Calculated properties

At the r2SCAN ΔSCF on r2SCAN+rVV10 geometries level, an S atom (bonded to H and C, and to Al of the surface; accepting an H bond from O, donating an H bond to O) of intact adsorbed EtSH on hydroxylated α-Al2O3(1-102), with 4.1 terminal OH and 4.1 bridging OH per nm² (coverage 0.82 per nm²) (remark: not checked against measurements; at best metastable, as a reacted form is lower) shows a S 2p3/2 XPS chemical shift with respect to gaseous ethanethiol (S bonded to H and C) of -1.37 eV, an initial-state part of the S 2p3/2 shift (relative to S bonded to H and C in gaseous EtSH) of 0.16 eV and a final-state (screening) part of the S 2p3/2 shift (relative to S bonded to H and C in gaseous EtSH) of -1.53 eV.
At the r2SCAN ΔSCF on r2SCAN+rVV10 geometries level, an S atom (in a molecule with no bond to the surface; bonded to 3 O and C; accepting an H bond from O) of intact adsorbed MeSO3H on dimerized Si(100) (2×1) fully covered by OH/H pairs, one per dimer, with the OH groups in line along one side of the row (surface coverage 0.85 nm⁻²) (remark: not checked against measurements; the surface is metastable, as it has a lower form; at best metastable, as a reacted form is lower) shows a S 2p3/2 core-level shift (CLS) referenced to S with 3 O and one C as bonded neighbors in the free methanesulfonic acid molecule of -1.30 eV, an initial-state part of the S 2p3/2 shift (relative to S bonded to 3 O and C in gaseous MeSO3H) of 0.22 eV and a final-state (screening) part of the S 2p3/2 shift (relative to S bonded to 3 O and C in gaseous MeSO3H) of -1.52 eV.
At the PBEsol ΔSCF on r2SCAN+rVV10 geometries level, an S atom (in ClOS; bonded to O and Cl, and to O of the surface) of reacted SOCl2 (split into ClOS (on O and Zr) and Cl (on Zr)) on bare (-111) surface of monoclinic ZrO2 (surface coverage 0.75 nm⁻²) (remark: not checked against measurements; other products may be lower; less sure, as electrons probably drifted into a level that the hole pulls down) shows a S 2p3/2 XPS chemical shift with respect to S bound to O and 2 Cl in gas-phase SOCl2 of -2.01 eV.
At the PBEsol ΔSCF on r2SCAN+rVV10 geometries level, an S atom (in F4S, which has no bond to the surface; bonded to 4 F) of reacted SF6 (split into F4S (with no bond to the surface) and 2 × F (on Si)) on Si0.5Ge0.5(100) with all dimers as OH–Si–Ge–H, alternating in orientation along the row (surface coverage 0.82 nm⁻²) (remark: not checked against measurements; one random arrangement of the alloy; other products may be lower; less sure, as electrons probably drifted into a level that the hole pulls down; a charge-transfer final state, so the main line may lie higher) shows a S 2p3/2 BE shift from S with 6 bonded F neighbors in SF6 vapor of -6.32 eV.